Simulation summary

GGA-PBE gives AlGaSb2 (Cm, monoclinic) a formation energy from the elements of 0.05 eV/atom.
GGA-PBE gives a neutral N vacancy in rock-salt TiN (Fm-3m) (32-atom cell) an average DOS within approximately ±0.4 eV of the Fermi level of 0.433 states/eV per atom.